Simulation summary

In3SnO6 (R-3), (21-34) surface by r²SCAN -> work function φ 4.2 eV
Ti7Pd9Sb9 (C2) by r²SCAN -> density 7.56 g/cm³, energy relative to competing phases 8 meV per atom, cohesive energy of the solid 4.35 eV/atom, Fermi-level density of states 0.42 per eV per atom
CrRe4N3 (P-6m2, #187) by revTPSS -> density 16.53 g/cm³, Fermi-level density of states 0.57 per eV per atom
Ba3Ir2O9 (P63/mmc) by r²SCAN -> modulus of rigidity 36 GPa, elastic modulus (E) 94 GPa
TlAu3S2(0001) slab (P-3m1, #164) by PBEsol -> γ_surf 0.1 J/m^2
Si7Se12S2 (I-42d, #122) by r2SCAN with the gap of HSE06, with independent particles -> film extinction coefficient at 193 nm 1.13, index of refraction of the film at 193 nm 2.69
WC-type molybdenum monophosphide by r²SCAN -> E_f -0.7 eV/atom
CdSb2Se2S2(001) slab (C2/m, #12) by r2SCAN+D4 -> γ_surf 0.2 J/m^2